CuPt-ordered InGaAs2 (R3m), -0.5% biaxial strain in the (0001) plane | DFT (PBE) | energy relative to the unstrained cell: 0.516 meV/atom | mean in-plane stress, positive in tension: -0.574 GPa